At the r2SCAN level, GaAl₂B₂N₅ (Imm2) (4 GPa) shows a unit-cell edge length a of 2.858 Å, a lattice parameter b of 14.20 Å, a cell length c of 4.191 Å, a mass density of 4.205 g/cm³, an average nearest-neighbor distance ⟨dNN⟩ of 1.684 Å and a smallest first-neighbour distance of nitrogen of 1.575 Å.

At the r2SCAN level, Mn₃Ga (Fm3̄m) shows a unit-cell edge length a of 6.157 Å, a mass density of 6.673 g/cm³ and an average nearest-neighbor distance ⟨dNN⟩ of 2.666 Å. As measured, Mn3Ga (D0_3, Fm-3m) has a = 5.91 Å (cubic, out-of-plane parameter, film on V (001)). As measured, Mn3Ga (tetragonal, I4/mmm) has a density of 7184 kg/m³, or 7.184 g/cm³ (300 K, from X-ray cell).

According to PBEsol, MnHgCl₂ (C2/m) ((010)-plane biaxial strain: +0.8%) has a unit-cell edge length a of 6.201 Å, a lattice parameter b of 3.560 Å, a mass density of 5.237 g/cm³, an average nearest-neighbor distance ⟨dNN⟩ of 2.757 Å, a smallest first-neighbour distance of manganese of 2.489 Å and a maximum distance from Mn to its first-shell neighbors of 2.505 Å.

According to HSE06, Ga₃AlBP₅ (R3m) has a unit-cell edge length a of 3.740 Å, a cell length c of 46.25 Å, a mass density of 3.573 g/cm³, an average nearest-neighbor distance ⟨dNN⟩ of 2.244 Å, a smallest first-neighbour distance of gallium of 2.320 Å and a maximum distance from Ga to its first-shell neighbors of 2.359 Å.

According to r2SCAN, BaMg₂AgZn (I4mm) has a unit-cell edge length a of 4.596 Å, a cell length c of 12.45 Å, a mass density of 4.537 g/cm³ and an average nearest-neighbor distance ⟨dNN⟩ of 2.972 Å.

According to r2SCAN, InAl₂P₃ (I4̄m2) has a unit-cell edge length a of 3.965 Å, a cell length c of 16.86 Å, a mass density of 3.280 g/cm³ and an average nearest-neighbor distance ⟨dNN⟩ of 2.404 Å.

According to r2SCAN, MgHg₄S₄Se (R3m) has a unit-cell edge length a of 4.203 Å, a cell length c of 51.08 Å, a mass density of 6.590 g/cm³, an average nearest-neighbor distance ⟨dNN⟩ of 2.544 Å, a smallest first-neighbour distance of magnesium of 2.450 Å and a maximum distance from Mg to its first-shell neighbors of 2.558 Å.

At the HSE06 level, fluorite-type SnO₂ shows a unit-cell edge length a of 5.048 Å, a mass density of 7.784 g/cm³, an average nearest-neighbor distance ⟨dNN⟩ of 2.186 Å and an avg. distance from Sn to its 8 NNs of 2.186 Å. As measured, SnO2 (cassiterite, P42/mnm) has a density of 6.99 g/cm³ (pure material).